Calculated properties

Formula	Space group	Case	Functional	Remark	Result
reaction Si3H8* → SiH3SiH2* + SiH3* on Co/Si-terminated CoSi(100) precovered with 1.9 (EtCp) per nm²	-	lateral cell area: 1.56 nm²	r2SCAN+rVV10//rev-vdW-DF2	the same calculation in rev-vdW-DF2 missed its lab check on clean surfaces' barriers; the slab's lower magnetic state isn't used	activation barrier for the back reaction starting from separately adsorbed products 1.63 eV; saddle-point energy with respect to the gaseous reactant -2.87 eV
CoCl2 surface with (10-14) orientation	-	reaction Co(NMe2)2* → Co vacancy + Co(NMe2)2(g) at a top Co atom (originally bonded to 5 Cl), A = 1.49 nm² per surface cell	rev-vdW-DF2//r2SCAN+rVV10	not checked against measurements; its electronic state is in doubt	etch product desorption energy 2.61 eV
amorphous In-Zn oxide (In:Zn = 1:2)	-	O atom (bonded to 2 In and 2 Zn; 3.29 Å from the defect) at interstitial H (charge -1; as H on metal; nearest metals Zn at 1.6 Å, Zn at 1.7 Å, Zn at 3.2 Å, Zn at 3.2 Å and Zn at 3.2 Å)	LAK on r2SCAN geometries	such values missed their lab check; a learned potential made the glass; usually not the lowest form at this charge	oxygen-17 quadrupolar coupling C_Q 4.36 MHz
Cl on O's site in amorphous In-Ga-Zn oxide (In:Ga:Zn = 1:1:2)	-	at an O site originally bonded to Ga at 1.88 Å, Zn at 2.02 Å, Zn at 2.07 Å, Zn at 2.08 Å	HSE06 (relaxed in HSE06)	a learned potential made the glass; not checked against measurements; one site in one model; one of its charges may have a lower form; may include the glass's own relaxation	E_CBM - E(+/−) -1.28 eV
sapphire (alumina)	-	Zn_Al–V_O complex, charge +2, spin 1/2, about C1 symmetry, nucleus: O with 3 Al at 1.87 to 2.02 Å and 1 Zn at 2.00 Å, with the most spin	PBEsol on HSE06 geometries	-	isotropic ¹⁷O hyperfine constant A_iso -17.4 MHz; axial component of the ¹⁷O hyperfine tensor, (A∥ − A_iso)/2 -25.5 MHz; e²qQ/h for ¹⁷O -3.66 MHz; N↑ − N↓ in the atom's Voronoi cell 0.158 electrons
amorphous oxide of Ga and Zn in the atomic ratio 5:1	-	Ga atom (bonded to 4 O; 2.70 Å from the defect) at an O vacancy with one H 2.9 Å away (charge -1; as H on metal; the missing O was bonded to 3 Ga; the metals nearest to the vacant site are Ga at 1.6 Å, Ga at 1.6 Å, Ga at 2.1 Å, Ga at 3.4 Å and Ga at 3.4 Å)	r2SCAN	such values missed their lab check; a learned potential made the glass; metals trap two of the electrons; the sign means little, as η is near 1	NQCC C_Q for Ga-71 -28.3 MHz; EFG asymmetry parameter η 0.92
N_O defect near the interface between amorphous SiO2 and the amorphous InGaZnO4 beneath it	-	0.3 Å deep in the a-SiO2 layer measured from interface 1, bonded to 1 In, 1 Si and 1 Zn	HSE06	one site in one model; this method missed its lab check	isotropic part of the 14N hyperfine tensor at the atom with the largest spin, charge state +3 36.2 MHz
amorphous oxide of In and Zn in the atomic ratio 5:1	-	O atom (bonded to 3 In and 1 Zn at 2.00 to 2.42 Å), quenched sample no. 7, free of defects	HSE06 on r2SCAN geometries	such values missed their lab check; a learned potential made the glass	oxygen-17 quadrupolar coupling C_Q -3.71 MHz
the reaction Hf(NH2)I3* → Hf(HI)(NH)I2* on Hf/N-terminated HfN(100)	-	-	harmonic transition-state theory on r2SCAN+rVV10//rev-vdW-DF2	the same calculation in rev-vdW-DF2 missed its lab check on barriers	log10 of the forward rate constant in s⁻¹ at 200 °C -15.3; log10 of the forward rate constant in s⁻¹ at 300 °C -10.1; log10 of the forward rate constant in s⁻¹ at 400 °C -6.4; log10 kb(300 °C) in s⁻¹, backward reaction 9.2
the reaction MoO(acac)2(OH)* → MoO2(acac)2* + H* on Mo(111)	-	acac: acetylacetonate	harmonic transition-state theory on r2SCAN+rVV10//rev-vdW-DF2	the same calculation in rev-vdW-DF2 missed its lab check on barriers; the barrier may be far too high, as the path may not begin at the reactant's lowest pose	base-10 logarithm of the per-site reverse rate constant in s⁻¹ at 300 °C and unit coverages -0.4
scandium trialuminide	Pm-3m	Zn randomly substituted for Al, 16% of Al sites, equivalent to 12.0 per 100 total lattice sites	PBEsol	-	density ρ 3.59 g/cm³; ΔV/V0 vs. the defect-free crystal with equal site count (uncertainty ≥ 0.5 percentage points) -1.4 %
aqueous oxidation of the Si-H bond of SiH2(NH2)-H (a cluster model of hydrogen-rich nitride or polysilazane) by peracetic acid	-	3 additional explicit water molecules, 1 M etchant, stepwise oxidation	ωB97M-V/C-PCM//B3LYP-D4	this method missed its lab check; no saddle was found, so a constrained structure stands in for it	free energy of the Si–O bond-forming transition state TS1 relative to the isolated reactants at 25 °C 45.1 kJ mol⁻¹
4H-silicon carbide	-	C_Si–P_Si complex, 4H polytype, charge 0, spin 1/2, on the quasi-cubic site of Si and the quasi-cubic site of Si, about C1 symmetry, nucleus: C with 1 P at 1.71 Å and 2 Si at 1.82 to 1.83 Å, 2.64 Å from the atom with the most spin	PBEsol on HSE06 geometries	this charge is never the stable one	¹³C Fermi contact term a 43.4 MHz; axial component b of the carbon-13 hyperfine tensor (A∥ = a + 2b) 3.73 MHz; N↑ − N↓ in the atom's Voronoi cell 0.046 electrons
HCOOH* → COOH* + H* on Ru(10-15) precovered with 5.9 C2H5/nm²	-	lateral cell area: 1.35 nm²	optB88-vdW//rev-vdW-DF2	the same calculation in rev-vdW-DF2 missed its lab check on clean surfaces' barriers; the layer rearranges into a lower form than its reference; the layer rearranges into a higher form than its reference, and a lower one may exist; the layer has a lower arrangement that the search missed; the search may have missed a lower arrangement of the layer	activation barrier for the back reaction starting from separately adsorbed products 1.46 eV
reaction Si(SiH3)(OH)2-SiH3 + OH⁻ (Si-Si cleavage, aqueous, Si cluster model)	-	1 extra explicit H2O, 1 M etchant, associative mechanism	DLPNO-CCSD(T)/CBS//B3LYP-D4 plus ωB97M-V/SMD solvation	this method missed its lab check; with so few waters the separated reactants lie too high, so the etchant seems too reactive	G(product complex) − G(separated reactants) at 25 °C -139.8 kJ mol⁻¹
GaInAs2	-	PKA on the Ga sublattice, CuAu-ordered zinc blende, PKA bonded to 4 As, 144-atom supercell, 0 K, recoil ≈3° off [111], 5° from the nearest bond direction, impact parameter 0.2 Å to the As atom 2.5 Å ahead, single trajectory at E_PKA = 13.1 eV	r2SCAN	not checked against measurements	trajectory maximum of E_pot − E_pot(perfect crystal) 10.21 eV
the transition state of the gas-phase oxidative addition Ru(CH3)Cp(CO) + H2O → RuH(CH3)Cp(OH)(CO)	-	singlet path	ωB97X-D3(BJ)	-	distance between the O and H atoms of the bond being broken 1.52 Å; Mayer bond order of the breaking O–H bond 0.22; forming Ru–O bond length 2.10 Å; Mayer's bond order for the nascent ruthenium-oxygen bond 0.63; forming Ru–H bond length 1.58 Å; Mayer's bond order for the nascent ruthenium-hydrogen bond 0.66
Ge4Se3S	P-1	P_i, chemically ordered alloy	HSE06	-	shortest P–S bond length, q = +3 2.07 Å; shortest P–S bond length, q = +1 2.07 Å; shortest P–S bond length, q = -1 2.05 Å
CF4(a) → CF3(a) + F(a) on the Co(0001) facet	-	-	harmonic transition-state theory on rev-vdW-DF2	this method missed its lab check on barriers	log10 of the forward rate constant in s⁻¹ at 200 °C -2.4; log10 of the forward rate constant in s⁻¹ at 300 °C 0.3; log10 of the forward rate constant in s⁻¹ at 400 °C 2.3; base-10 logarithm of the per-site reverse rate constant in s⁻¹ at 300 °C and unit coverages -3.8; log10 of the fraction of gas-phase collisions with the surface that lead to reaction at 300 °C -13.2
monoclinic HfO2	P21/c	Sn on Hf's site next to Y on Hf's site, charge -1, atom: Y with 7 O at 2.17 to 2.37 Å, part of the defect	r2SCAN	-	net Bader charge on Y in the ground state 2.23 e
Al3InAs4	P-43m	Si_As, chemically ordered alloy	r2SCAN with HSE06 band edges	a further charge may be stable; this method missed its lab check	maximum stable charge state, q_max 0.00 e; lowest value of q among the stable charge states -1 e
antipolar Pbca ZrO2 (001) slab in vacuum (6 cation layers)	-	hkl with respect to a = 10.1 Å, b = 5.3 Å, c = 5.1 Å, bare surfaces, 1 Si on Zr sites per 53 Å² supercell, dopants at the film centre	r2SCAN+rVV10	not checked against measurements; the k-mesh can miss a band edge	higher of the two faces' vacuum levels minus the valence band edge energy 6.90 eV; lower of the two faces' vacuum levels minus the valence band edge energy 6.65 eV; electron affinity χ on the side with the higher vacuum level 3.14 eV; electron affinity relative to the lower of the film's two vacuum levels 2.88 eV; calculated band gap Eg (counting any surface states) 3.77 eV
second intermediate of In-As bond breaking in the aqueous etching of InAs by HF (modeled with the In(OH)2(H2O)-AsH2 cluster)	-	2 further explicit waters, etchant at 1 mol/L, a path on which the metal first binds the new group; at this point: with the bond whole and a new group other than water on the metal	ωB97M-V/SMD//B3LYP-D4	-	WBI(In–As_leaving) 0.45; central In atomic charge (IAO) 1.48 e; net atomic charge of the leaving As from IAO population analysis 0.28 e; Wiberg bond index of the newly formed In–F bond 0.40
HfZrO4	Pc	Sc on Hf's site next to interstitial H, polar orthorhombic phase, Hf and Zr in alternate (001) planes, charge -1, spin 1/2, about C1 symmetry, nucleus: Hf with 7 O at 2.04 to 2.28 Å and 1 H at 2.42 Å, 3.36 Å from the atom with the most spin	HSE06	hardly checked against measurements for such a metal; this charge is never the stable one; the isotropic part lacks core polarization	principal component of A(¹⁷⁷Hf) with the smallest absolute value -7.82 MHz; ¹⁷⁷Hf HFC principal value Aii (second largest in magnitude) -11.1 MHz; hafnium-177 hyperfine interaction tensor eigenvalue farthest from zero -12.4 MHz
non-crystalline In–Ga–Zn oxide with [In]:[Ga]:[Zn] = 3:1:1	-	O atom (neighbours Ga at 1.94 Å (which has 4 O), Zn at 2.06 Å (4 O), In at 2.20 Å (5 O), In at 2.40 Å (5 O); 2.63 Å from the defect) at an O vacancy (charge +2; the missing O was bonded to 3 In; nearest metals In at 2.2 Å, In at 2.5 Å, In at 3.1 Å, Ga at 3.5 Å and In at 3.5 Å)	r2SCAN ΔSCF	not checked against measurements; a learned potential made the glass; without the cell's charged background, about 0.2 eV higher per unit of positive charge	ΔEB(O 1s) with respect to the pristine-film O average 0.61 eV
non-crystalline In–Ga–Zn oxide with [In]:[Ga]:[Zn] = 2:1:3	-	O atom (bonded to 4 Zn; 3.68 Å from the defect) at an O vacancy holding two H (charge +2; as one H on metal and a hydroxyl; the missing O was bonded to 4 In; nearest metals In at 2.2 Å, In at 2.2 Å, In at 2.5 Å, Zn at 3.0 Å and In at 3.1 Å)	LAK on r2SCAN geometries	such values missed their lab check; a learned potential made the glass; includes a lasting rearrangement of the glass	oxygen-17 quadrupolar coupling C_Q 2.55 MHz
ditantalum nitride	P-31m	Ar_i, another low-energy site, Ar with 6 Ta and 8 N neighbors, 2.16 Å from the nearest ideal Ta lattice position	r2SCAN	not checked against measurements; the lowest interstitial has a host atom off its site, which may take a high barrier to reach	energy above the r2SCAN most stable configuration, Ar neighboured by 6 Ta and 6 N with host Ta shifted from its lattice positions, ZPE not included 0.21 eV
gas-phase protonolysis SiH2(N(CH3)2)(OCH3) + CH3OH → SiH(N(CH3)2)(OCH3)2 + H2	-	-	transition-state theory with Eckart tunneling on ωB97M-V//ωB97X-D3(BJ)	this method missed its lab check on rates	log10 of the reaction efficiency k/k_coll at 100 °C in the high-pressure limit -19.7; log10 of the reaction efficiency k/k_coll at 200 °C in the high-pressure limit -16.9; log10 of the reaction efficiency k/k_coll at 300 °C in the high-pressure limit -15.0; log10 of the reaction efficiency k/k_coll at 400 °C in the high-pressure limit -13.6
gas-phase reaction Ru(C2H5)Cp(CO)2 + Si(NH2)(OSiH3)3 → Ru(NHSi(OSiH3)3)Cp(CO)2 + C2H6	-	second reactant: a molecular model of an amino group on oxide; surface modeled: silicon oxynitride	ωB97M-V//ωB97X-D3(BJ)	not checked against measurements	enthalpy of reaction at 298 K -12.1 kJ mol⁻¹; ΔG of reaction at 100 °C and 1 bar 10.6 kJ mol⁻¹; ΔG of reaction at 200 °C and 1 bar 17.4 kJ mol⁻¹; ΔG of reaction at 300 °C and 1 bar 24.3 kJ mol⁻¹; ΔG of reaction at 400 °C and 1 bar 31.3 kJ mol⁻¹
α-cristobalite SiO2(101) slab bearing 4.9 single silanols (≡Si-OH) per square nanometer of surface	-	band of the Si-O stretch of OH bonded to Al and Si (one mode per cell) at the reacting site after the step Al-O-H* + HfCl4 → Al-O-HfCl3* + HCl (earlier: AlMe3 monomer binds at O-H and loses Me as CH4, then H2O replaces the grafted group's Me with OH, releasing CH4 (twice)), A_cell = 1.6 nm²	r2SCAN+rVV10	not checked against measurements; the product may have lower forms	IIR per cell (E ⊥ surface) 49 km/mol
HF attack on a SiF3-OSiH3 cluster representing SiO2 with Si–O bond rupture in aqueous medium	-	2 additional explicit water molecules, 1 M etchant, associative mechanism	r2SCAN-D4/SMD//B3LYP-D4	this method missed its lab check	Δ‡G at 25 °C (greatest increase from the reactants or any preceding local minimum) 37.2 kJ mol⁻¹; log10 of the per-bond transition state theory rate in s⁻¹ at 25 °C in 1 M etchant 6.3
hafnium on the silicon site near the Si4O5N2/silicon(001) interface	-	interface 2, depth 1.7 Å into a-Si4O5N2, CN(N) = 1, CN(O) = 3	HISS	one site in one model; shallow levels aren't counted	stable defect charge state q from VBM to CBM of Si 0.00 e